Simulation summary

r2SCAN+rVV10 gives Na₂BaP₂ [I4/mmm, #139] a density of 3.34 g cm⁻³ and a cohesive energy per atom of 3.10 eV per atom.
r²SCAN gives BaAg₂S₂ [P3̄m1, #164] a density of 5.75 g cm⁻³, a ΔE vs. competing phases of 19 meV atom⁻¹ and a cohesive energy per atom of 3.79 eV per atom.
r2SCAN+D4 predicts that BiCl₃ [Cmcm, #63] has a density of 5.16 g cm⁻³. As measured, BiCl3 (Pna21) has a density of 4.75 g/cm³ (given as specific gravity).
r2SCAN+rVV10 predicts that TiSnO₄ [C2/m, #12] has a density of 5.10 g cm⁻³ and a cohesive energy per atom of 5.88 eV per atom.
r²SCAN gives NaThH₄ [P4/mmm, #123] a density of 5.35 g cm⁻³, a ΔE vs. competing phases of 78 meV atom⁻¹, a cohesive energy per atom of 3.12 eV per atom and a total density of states (TDOS) at EF of 0.26 per eV per atom.
r2SCAN+rVV10 gives Zn3B7O13Cl [R3c] a density of 3.92 g cm⁻³, a ΔE vs. competing phases of -32 meV atom⁻¹ and a cohesive energy per atom of 6.05 eV per atom.
r²SCAN gives SrInGa2Pb [I-4m2] a density of 6.89 g cm⁻³, a ΔE vs. competing phases of 87 meV atom⁻¹, a cohesive energy per atom of 2.88 eV per atom and a total density of states (TDOS) at EF of 0.27 per eV per atom.
rev-vdW-DF2 gives TaO2I [Cmcm] a density of 7.33 g cm⁻³ and a ΔE vs. competing phases of -21 meV atom⁻¹.
r²SCAN gives CsSbI₄ [Cmcm, #63] a density of 4.18 g cm⁻³, a ΔE vs. competing phases of 44 meV atom⁻¹ and a cohesive energy per atom of 2.23 eV per atom.
r²SCAN predicts that Li₃Sb [Fm3̄m, #225] has a density of 3.38 g cm⁻³, a ΔE vs. competing phases of 10 meV atom⁻¹ and a cohesive energy per atom of 2.55 eV per atom. As measured, it has a density of 3.29 g/cm³ (β).
r2SCAN+rVV10 gives vacancy-ordered double perovskite Rb₂SnBr₆ a density of 4.30 g cm⁻³, a ΔE vs. competing phases of -103 meV atom⁻¹ and a cohesive energy per atom of 2.96 eV per atom.
r²SCAN gives Sr₂(BH₄)I₃ [P3m1, #156] a density of 3.64 g cm⁻³, a ΔE vs. competing phases of 30 meV atom⁻¹ and a cohesive energy per atom of 3.37 eV per atom.
r²SCAN gives NaZr₃N₄ [Pm3̄m, #221] a density of 6.17 g cm⁻³, a ΔE vs. competing phases of 112 meV atom⁻¹, a cohesive energy per atom of 6.24 eV per atom and a total density of states (TDOS) at EF of 0.13 per eV per atom.
r²SCAN gives LiZnVO4 [R3] a density of 3.43 g cm⁻³, a ΔE vs. competing phases of -20 meV atom⁻¹ and a cohesive energy per atom of 5.05 eV per atom. Experiment gives LiZnVO4 (spinel, Fd-3m) a density of 4.34 g/cm³ (high-pressure spinel form, X-ray density).
r²SCAN gives La₃S₄ [I4̄3d, #220] a density of 5.39 g cm⁻³, a ΔE vs. competing phases of 25 meV atom⁻¹, a cohesive energy per atom of 5.84 eV per atom and a total density of states (TDOS) at EF of 0.94 per eV per atom. In experiments on it, the density is 5.34 g/cm³ (pycnometry) and the cohesive energy is 971.2 kcal/mol.
GGA-PBEsol predicts that Ba₃IrN₃ [P6₃/m, #176] has a density of 7.02 g cm⁻³ and a total density of states (TDOS) at EF of 0.60 per eV per atom.
r²SCAN predicts that Ti₃Tc [Immm, #71] has a density of 6.23 g cm⁻³, a cohesive energy per atom of 5.40 eV per atom and a total density of states (TDOS) at EF of 1.03 per eV per atom.
rev-vdW-DF2 predicts that LiSrN [P4₂/mmc, #131] has a density of 3.35 g cm⁻³ and a ΔE vs. competing phases of -23 meV atom⁻¹.
r2SCAN+rVV10 gives CoTeSeBr2 [Pm] a density of 5.63 g cm⁻³, a ΔE vs. competing phases of 138 meV atom⁻¹, a cohesive energy per atom of 2.89 eV per atom and a total density of states (TDOS) at EF of 0.38 per eV per atom.
r²SCAN gives Rb₂MgSiS₄ [C2, #5] a density of 2.51 g cm⁻³, a ΔE vs. competing phases of 21 meV atom⁻¹ and a cohesive energy per atom of 3.84 eV per atom.
r2SCAN+rVV10 gives Chevrel-phase LaMo₆Se₈ a density of 7.13 g cm⁻³, a ΔE vs. competing phases of -12 meV atom⁻¹, a cohesive energy per atom of 5.02 eV per atom and a total density of states (TDOS) at EF of 0.60 per eV per atom.
r²SCAN predicts that ZnMoO₄ [Fd3̄m, #227] has a density of 4.76 g cm⁻³, a ΔE vs. competing phases of 76 meV atom⁻¹ and a cohesive energy per atom of 4.98 eV per atom. Experiment gives ZnMoO4 (P-1) a density of 4.34 g/cm³.
r²SCAN gives ZnInGaO₄ [R3m, #160] a density of 6.39 g cm⁻³, a ΔE vs. competing phases of 22 meV atom⁻¹ and a cohesive energy per atom of 4.46 eV per atom. Experimentally, ZnInGaO4 (amorphous) has a density of 5.9 g/cm³ (film, X-ray reflectivity).
GGA-PBEsol gives Rb₂Te₂Br [I4/mmm, #139] a density of 4.51 g cm⁻³ and a total density of states (TDOS) at EF of 0.17 per eV per atom.